LAK on r2SCAN geometries run on In-Ga-Zn oxide (amorphous, 4:1:1 metal atomic ratio), In atom (bonded to 5 O; 3.98 Å from the defect) at an O vacancy holding one H (charge +1; as H on metal; the missing O was bonded to 3 In; nearest metals In at 2.1 Å, In at 2.2 Å, In at 2.2 Å, In at 3.0 Å and In at 3.5 Å) (remark: such values missed their lab check, which had only other elements; a learned potential made the glass; the sign means little, as η is near 1) finished: quadrupole coupling C_Q of ¹¹⁵In = 174 MHz
transition-state theory on RPBE with r2SCAN+rVV10's prefactor run on a single Ge adatom on Os(0001) (remark: the same calculation in r2SCAN+rVV10 missed its lab check on barriers) finished: rate per path of hopping in the easiest direction (25 °C) = 5.6e+08 s⁻¹, rate per path of hopping in the easiest direction (100 °C) = 3.2e+09 s⁻¹, rate per path of hopping in the easiest direction (250 °C) = 2.3e+10 s⁻¹, rate per path of hopping in the easiest direction (400 °C) = 6.7e+10 s⁻¹
LAK on r2SCAN geometries run on MgZnO2 (Pmc21) with W on 12.5% of the Mg sites (2.6×10²¹ cm⁻³), ordered alloy, periodic array of neutral dopants, at the undoped r2SCAN lattice, no spin-orbit coupling (remark: not checked against measurements; the host is distorted throughout the cell) finished: magnetic moment per dopant = 2 μB, magnetic moment on W = 1.38 μB, magnetic moment on W's neighbors = 0.23 μB
r2SCAN ΔSCF on r2SCAN+rVV10 geometries run on clean (100)-oriented TiN surface, C atom (bonded to F, and to N and 2 Ti of the surface) of intact adsorbed CF, coverage = 0.86/nm2 (remark: its lab check passed, but had no case like this; at best metastable, as a reacted form is lower) finished: core-level C 1s binding energy (from the Fermi level, calibrated to one measured line) = 284.97 eV
HSE06 ΔSCF on r2SCAN+rVV10 geometries run on (101) surface of α-cristobalite SiO2 bearing 2.4 trimethylsiloxy and 2.4 OH groups per square nanometer, Hf atom (in a molecule with no bond to the surface; bonded to 3 N and 5 C) of intact adsorbed HfCp(NMe2)3, coverage = 0.61/nm2 (remark: not checked against measurements; one of several forms of this termination; less sure for a transition metal in a compound) finished: core-level Hf 4f7/2 binding-energy shift (relative to Hf bonded to 3 N and 5 C in gaseous HfCp(NMe2)3) = -0.71 eV
transition-state theory on RPBE//r2SCAN+rVV10 run on clean (110) surface of GaAs, reaction Zn(CH3)2(g) → ZnCH3* + CH3* (dissociative adsorption; ZnCH3 goes to the As atom and CH3 to the Ga atom) at two top atoms that face each other across a trough (bare Ga and bare As), 1.35 nm² supercell (remark: r2SCAN+rVV10 missed its lab check on barriers) finished: log10 of the rate of crossing the barrier in s⁻¹ (from the gas at 1 Torr, per free site, 400 °C) = -1.3, log10 of the rate of crossing the barrier in s⁻¹ (from the gas at 1 Torr, per free site, 550 °C) = -0.7, log10 of the rate of crossing the barrier in s⁻¹ (from the gas at 1 Torr, per free site, 700 °C) = -0.2
r²SCAN run on amorphous In-Ga-O with In:Ga = 1:1, O atom (bonded to 3 In; to 3 In and 1 Ga without the defect; 2.96 Å from the defect) at an O vacancy holding one H (charge -1; as H on metal; the missing O was bonded to 4 In; nearest metals In at 2.0 Å, In at 2.1 Å, In at 2.3 Å, In at 2.4 Å and In at 3.8 Å) (remark: not checked against measurements; a learned potential made the glass; it may ionize in a larger cell; metals trap two of the electrons, and in HSE06 such forms are almost never as stable as charge +1; without the cell's charged background, about 0.2 eV higher per unit of positive charge; with the core hole its sign may differ) finished: initial-state O 1s binding-energy shift (relative to its element's mean in the defect-free film) = 0.10 eV, initial-state O 1s binding-energy shift (relative to the same atom without the defect) = -0.02 eV
ωB97M-V/SMD//B3LYP-D4 run on the aqueous cleavage of the Zr-O bond of Zr(OH)3-OZr(OH)3 (a cluster model of ZrO2) by HF, 4 further explicit waters, etchant at 1 mol/L, a path on which the metal first binds the new group (remark: this method missed its lab check; includes the metal's uptake of water; the metal may hold too few waters; forms with a further bridge, which can be much lower, were left out) finished: Gibbs energy of the reactant complex relative to the separated reactants (25 °C) = -90.9 kJ/mol, Gibbs energy of the first transition state relative to the separated reactants (Zr-F forms, 25 °C) = -61.9 kJ/mol, Gibbs energy of the first intermediate relative to the separated reactants (with the bond whole and a new group other than water on the metal, 25 °C) = -128.1 kJ/mol, Gibbs energy of the second transition state relative to the separated reactants (2 H transfers, 25 °C) = -97.6 kJ/mol, Gibbs energy of the second intermediate relative to the separated reactants (with the bond whole and a new group other than water on the metal, 25 °C) = -139.4 kJ/mol, Gibbs energy of the third transition state relative to the separated reactants (2 H transfers, 25 °C) = -83.4 kJ/mol
DD-PBE0 on HSE06 geometries run on theta-Al2O3, H interstitial complexed with Hf incorporated on the Al sublattice, charge +1, spin 1/2, on the Al site with 6 O at a mean 1.93 Å, about Cs symmetry, nucleus: Hf with 6 O at 2.02 to 2.22 Å and 1 H at 2.48 Å, part of the defect, 2.48 Å from the atom with the most spin (remark: hardly checked against measurements for such a metal; this charge is never the stable one; the orbital term is left out, and may be large; the isotropic part lacks core polarization) finished: isotropic ¹⁷⁷Hf hyperfine coupling a = 124 MHz, axial ¹⁷⁷Hf hyperfine coupling b (A∥ = a + 2b) = 7.49 MHz
B2GP-PLYP-D3(BJ)//ωB97X-D3(BJ) run on the gas-phase dissociative electron attachment e⁻ + BMe2Ph → BMe2 + Ph⁻ (remark: not checked against measurements) finished: thermochemical threshold energy at 0 K = 3.92 eV
r²SCAN run on BAs [F-43m], compression ∥ [100], all other σij = 0 (remark: on a k-mesh that may miss the band edges) finished: calculated band gap (at 0% compressive strain) = 1.37 eV, calculated band gap (at 0.8% compressive strain) = 1.21 eV, calculated band gap (at 2% compressive strain) = 0.97 eV, calculated band gap (at 4% compressive strain) = 0.56 eV, calculated band gap (at 6% compressive strain) = 0.15 eV, calculated band gap (at 8% compressive strain) = 0.00 eV
HSE06 run on V_O–S complex near the a-SiO2/a-InGaZnO4 interface, distance from interface 1 into the amorphous SiO2: 1.6 Å (remark: one site in one model; this method missed its lab check) finished: isotropic S-33 hyperfine coupling of the atom with the most spin (charge state +1) = 23.8 MHz
HSE06 on r2SCAN geometries run on amorphous Ga-Zn-O with Ga:Zn = 2:1, Ga atom (bonded to 4 O at 1.83 to 1.93 Å), melt-quench model no. 7, without defects (remark: such values missed their lab check; a learned potential made the glass; the sign means little, as η is near 1) finished: quadrupole coupling C_Q of ⁷¹Ga = 19.5 MHz
r2SCAN+rVV10 run on Sc:HfO2 in the antipolar Pbca phase, 6.25 cation% Sc, with compensating V_O on 1.56% of O sites, in-plane cell vectors of the polar phase's (001) plane scaled by +1% biaxial strain, own orientation of lowest energy, one special quasi-random Hf30Sc2O63 cell (remark: not checked against measurements) finished: calculated band gap (counting any defect levels) = 3.99 eV
rev-vdW-DF2 run on zinc-blende ZnS(110), with one H2S for each top Zn, a third of them split into SH and H, band of the S-H stretch of hydrogen-bonded SH2 bonded to Zn (the higher in wavenumber of 2 such; one mode per cell) at the reacting site after the step S-H* + SiMe3(NMe2) → S-SiMe3* + HNMe2, 1.2 nm² cell (remark: the product may have lower forms) finished: mean length of the stretching bonds = 1.403 Å
rev-vdW-DF2 run on Ir(CH2CHCH2)3 on the (211) surface of iridium precovered with 7.7 CO species per nm², supercell area of 1.82 nm² (remark: this method missed its lab check on clean surfaces) finished: adsorption energy (negative if bound) = -2.50 eV, change in adsorption energy from the clean surface (positive if weaker) = 3.02 eV
r2SCAN+rVV10 run on F/NH-terminated β-Si3N4(0001) (6.0 F/nm², 6.0 NH/nm²), etch step (*N)2SiF2 + HF(g) + HF(g) → (*N)SiF3 + *NH + HF(g) (HF breaking the Si-N back bond, with a second HF as the proton's relay; once the site has reacted with 1 HF; the site also has a dative bond to *NH2), cell area 1.50 nm² (remark: other bonds change too) finished: change in the cell's outward dipole (after the step, with any gaseous product gone, from the surface before the step) = 0.03 e Å
RPBE ΔSCF on r2SCAN+rVV10 geometries run on bare C54-TiSi2(001), surface Ti atom (bonded to 8 Si, and to C of the adsorbate; 0.1 Å below the adsorbate-free surface's top heavy atom) beside intact adsorbed CH2, coverage 0.64 per nm² (remark: its lab check passed, but had no case like this; the thin slab distorts; the surface is metastable, as it has a lower form; its calibration, in a metal, may not carry over) finished: core-level Ti 2p3/2 binding energy (from the Fermi level, calibrated to one measured line) = 453.71 eV
r2SCAN+rVV10//rev-vdW-DF2 run on Al(CH3)2 adsorbed on Al-terminated Al3Ta(110) precovered with 5.7 I per nm², supercell area of 1.4 nm² (remark: the same calculation in rev-vdW-DF2 missed its lab check on clean surfaces; an adsorbed state may be short-lived) finished: formation energy (against Al(s), CH4(g) and H2(g)) = 0.43 eV
rev-vdW-DF2 run on unfunctionalized AlN(10-10), ordered monolayer of the amine C18H39N (R-NH2 → RNH2*, R = octadecyl), surface density 2.59 molecules per nm², 2 in each cell (remark: this kind of calculation missed its lab check; such changes were mostly too negative; protons moved, so the layer isn't quite the equation's product) finished: change in work function on coating (the step in the vacuum level, with no band bending) = -0.92 eV
r2SCAN molecular dynamics run on hydroxylated (001) surface of monoclinic HfO2 with 7.6 bridging OH per nm², one impact of a neutral 25 eV Ar atom, incident along the normal, aimed at a point 0.1 Å from the highest Hf atom, on a line that passes 1.83 Å from O at the top and 1.78 Å from O 0.3 Å below the top, slab at 0 K, depths below the host's highest atom, negative above it (remark: one trajectory, not a mean) finished: kinetic energy of the slab (at 1.2 fs) = 0.00 eV, kinetic energy of the slab (at 7.1 fs) = 0.00 eV, kinetic energy of the slab (at 13 fs) = 0.00 eV, kinetic energy of the slab (at 18.9 fs) = 0.08 eV, kinetic energy of the slab (at 26.3 fs) = 1.03 eV, kinetic energy of the slab (at 30.5 fs) = 3.40 eV
r2SCAN molecular dynamics run on BN, recoiling N atom, hexagonal BN structure, bonded to 3 B, 192-atom cell at 0 K, at r2SCAN+rVV10's lattice, kicked about 3° off [0001], 88° from pointing at a bonded neighbour, on a line that passes 0.2 Å from the B atom 3.2 Å ahead (remark: not checked against measurements; from the kinematics of one head-on collision with a free atom) finished: minimum H ion energy to give the threshold recoil (for any lasting damage) = 124 eV, minimum He ion energy to give the threshold recoil (for any lasting damage) = 45.0 eV, minimum B ion energy to give the threshold recoil (for any lasting damage) = 31.6 eV, minimum F ion energy to give the threshold recoil (for any lasting damage) = 31.8 eV, minimum Ar ion energy to give the threshold recoil (for any lasting damage) = 40.5 eV, minimum As ion energy to give the threshold recoil (for any lasting damage) = 58.6 eV
LC-ωPBE-D3(BJ)/SMD//B3LYP-D4 run on reaction of the In2O3 model cluster In(OH)2(H2O)-OIn(OH)2(H2O) with HF2⁻ and NH4⁺ in water that breaks the In–O bond, via initial addition of the incoming ligand to the metal, 1 M etchant as a preformed complex, 3 added explicit waters (remark: this method missed its lab check; the metal has fewer neighbors than in many solids, so may react far more easily than its film; the metal may hold too few waters; ωB97M-V's barriers on metals are below measured ones; forms with a further bridge, which can be much lower, were left out) finished: Gibbs energy barrier at 25 °C (largest rise from the reactants or any minimum reached first, even off the path) = 54.9 kJ/mol, log10 of the Eyring rate per bond in s⁻¹ (25 °C, 1 mol/L of preassociated etchant) = 3.2
HSE06 on r2SCAN+rVV10 geometries run on rock salt-type AlN:Sr,Ti (4.17% Sr, 4.17% Ti, relative to all cations), zero external stress, random alloy modelled by one Al44Sr2Ti2N48 SQS (remark: not checked against measurements) finished: highest filled level relative to the wurtzite phase's (aligned at the anions) = 0.38 eV, lowest empty level relative to the wurtzite phase's (aligned at the anions) = -0.71 eV